We ran PBE0 on TiPbBr6 [R3] and found that its computed Eg^dir is 3.101 eV.